{"formula": "cubic CaIn3", "sg": "Pm-3m", "xc": "revTPSS", "density [g cm⁻³]": 6.45, "electronic density of states at the Fermi level N(EF) [per eV per atom]": 0.41}
{"formula": "monoclinic FeO (iron(II) oxide)", "sg": "C2/c", "experiment": "FeO (wüstite, NaCl type, Fm-3m): density = 5.7 g/cm³ (iron-deficient Fe1-xO)", "xc": "r2SCAN+U", "density [g cm⁻³]": 5.79, "energy above the lowest-energy combination of other phases [meV/atom]": 10}
{"formula": "La8GaSb5", "sg": "I-4", "xc": "r2SCAN+rVV10", "density [g cm⁻³]": 6.62, "energy above the lowest-energy combination of other phases [meV/atom]": 8, "cohesive energy (E_coh) [eV atom⁻¹]": 4.82, "electronic density of states at the Fermi level N(EF) [per eV per atom]": 1.05}
{"formula": "orthorhombic Th2MgB10", "sg": "Pbam", "case": "spin-paired calculation", "xc": "DFT-r2SCAN", "density [g cm⁻³]": 7.09, "cohesive energy (E_coh) [eV atom⁻¹]": 6.24, "electronic density of states at the Fermi level N(EF) [per eV per atom]": 0.161}